Q: What does DFT (r2SCAN) give for YMgRhIn$_3$ (Pmma)?
A: The mean atomic volume is 21.6 Å^3/atom.

Task: estimate the DFT (r2SCAN) result for tau-Co$_{20}$Al$_3$B$_6$(110).
Answer: γ$_{surf}$ 2.53 J/m2

Q: What does RPBE give for TaPdPt$_2$(001) (Pmmn)?
A: The RPBE-calculated hydrogen adsorption energy ΔE_H* is -0.31 eV, the RPBE-calculated sulfur adsorption energy ΔE_S* is -1.587 eV and the RPBE adsorption energy of H relative to that of S is 1.28 eV.

Q: What does HSE06 with spin-orbit coupling where it matters, over all directions give for Y$_2$O$_2$(O$_2$) (C2/m)?
A: The effective mass of electrons is 1.14 m0.

Q: What does HSE06+D3 give for BiInO$_4$ (P2$_1$/c)?
A: The net magnetization is 0.00 Bohr magnetons per atom.

Task: estimate the HSE06+D3 result for Sb$_4$As$_2$S$_3$ (P$\bar{3}$m1).
Answer: calculated smallest direct band-gap energy E$_g$,dir 0.51 eV, calculated band gap with SOC 0.18 eV, ρ 5.89 g cm⁻³ and signed distance to the hull of all other phases (positive above) 117 meV atom⁻¹

Task: estimate the DFT (r2SCAN) result for Ni$_6$PtSb (Fm$\bar{3}$m).
Answer: ρ 11.29 g cm⁻³, signed distance to the hull of all other phases (positive above) 48 meV atom⁻¹, E$_{coh}$ 4.57 eV atom⁻¹ and D(E$_F$) 0.76 per eV per atom

Q: What does r²SCANh give for alpha-Sr$_2$VO$_4$?
A: The largest local moment is 0.76 μ_B, the μ$_{0M}$ is 0.00 T and the E(lowest non-FM order) − E(FM) is -46 meV per magnetic atom.

Task: estimate the derived from HSE06, and from the study of self-trapping (r²SCAN+rVV10, with the carrier's self-interaction removed), with any spin-orbit correction result for alpha-Bi$_2$O$_2$(SeO$_3$).
Answer: calculated self-trapped electron level above the VBM (any SOC correction included in the gap) 1.13 eV

Task: estimate the RPBE result for FeCoB(100) (Fmmm) (slab: large).
Answer: RPBE-calculated hydrogen adsorption energy ΔE_H* -0.47 eV, RPBE-calculated nitrogen adsorption energy ΔE_N* -0.55 eV and RPBE adsorption energy of H relative to that of N 0.085 eV

Q: What does r²SCAN+U give for CaMnTi2O6 (P42mc)?
A: The largest local moment is 4.21 μ_B, the μ$_{0M}$ is 0.00 T and the E(lowest non-FM order) − E(FM) is -5 meV per magnetic atom.

Q: What does DFT (r2SCAN) give for MgIr$_2$O$_6$ (P$\bar{3}$1m)?
A: The calculated smallest direct band-gap energy E$_g$,dir is 0.31 eV.

Q: What does DFT (r2SCAN) give for LuTiSi (P4/nmm)?
A: The K$_0$ is 102 GPa.

Q: What does r²SCAN+rVV10 give for Na$_2$Cd(SO$_4$)$_2$ (C2/c)?
A: The net magnetization is 0.00 Bohr magnetons per atom.

Q: What does DFT (r2SCAN) give for Sc$_{36}$In$_{18}$BN$_{18}$ (P3m1) (spin-restricted)?
A: The ΔE$_f$ is -1.22 eV atom⁻¹.

Q: What does r²SCAN+rVV10 give for Ca11Cu4In9 (Cmmm)?
A: The ΔE$_f$ is -0.43 eV atom⁻¹.

Q: What does hybrid DFT (HSE06) give for zircon-type BiVO$_4$?
A: The ε(0) is 89.0.
Experiment gives BiVO4 (monoclinic scheelite) a static permittivity of 68 (ceramic, at microwave frequency).

Q: What does DFT (r2SCAN) give for Na$_2$LiCl$_3$ (P$\bar{3}$m1)?
A: The ρ is 2.18 g cm⁻³, the signed distance to the hull of all other phases (positive above) is 13 meV atom⁻¹ and the E$_{coh}$ is 3.35 eV atom⁻¹.

Q: What does hybrid DFT (HSE06) give for CdI2-type MgI$_2$ (P$\bar{3}$m1)?
A: The calculated energy gap is 4.46 eV.

Task: estimate the DFT (r2SCAN) result for Ca$_2$Ag$_3$Ga (Cm).
Answer: shear modulus 18 GPa and Young's modulus 49 GPa

Task: estimate the RPBE result for Ta$_3$Sb(211) (Pm$\bar{3}$n) (slab: large).
Answer: RPBE-calculated hydrogen adsorption energy ΔE_H* -0.77 eV

Q: What does r²SCAN+rVV10 give for La$_2$IrGa(001) (Amm2)?
A: The γ$_{surf}$ is 0.87 J/m2.

Q: What does DFT (r2SCAN) give for V$_5$Se$_4$(20$\bar{1}$) (C2/m)?
A: The r2SCAN molecular adsorption energy of H$_2$O is -0.86 eV.

Q: What does DFT (r2SCAN) give for Cu$_{16}$Fe$_7$ScSn$_8$Se$_{32}$ (I$\bar{4}$2m)?
A: The shear modulus is 22 GPa and the Young's modulus is 60 GPa.